First-principles data

When triclinic AlPOTeSe₂ [P1, No. 1] is calculated with PBEsol+D3(BJ) (remark: doubtful: it includes the strain energy of another functional's geometry), the ΔE_mix vs. P1 AlPOSe₃ and P1 AlPOTe₃ is 8.070 meV atom⁻¹.